Simulation summary

Formula & Space group & Method & Remark & Average electronic part of the relative permittivity & Zero-frequency electronic refractive index (directional average) \\
\hline
calcium titanium nitride CaTiN2 & No. 129 & r2SCAN meta-GGA & doubtful: two programs disagree under PBEsol & 7.386 & 2.718 \\